DFT results

DFT-r2SCAN predicts that orthorhombic Ga6Ni6Zr in Immm has a second-order elastic constant C11 of 256 GPa, a second-order elastic constant C12 of 102 GPa, a second-order elastic constant C13 of 105 GPa, a second-order elastic constant C22 of 333 GPa, a second-order elastic constant C23 of 102 GPa and a second-order elastic constant C33 of 261 GPa.